{"compound": "orthorhombic CaAu2", "space_group": "Imma, orthorhombic", "method": "PBEsol", "remark": "not checked against measurements", "electron-phonon coupling constant λ": 0.271, "transport electron-phonon coupling constant λ_tr along a": 0.260, "transport electron-phonon coupling constant λ_tr along b": 0.282, "transport electron-phonon coupling constant λ_tr along c": 0.259, "logarithmic average phonon frequency ω_log [meV]": 6.62}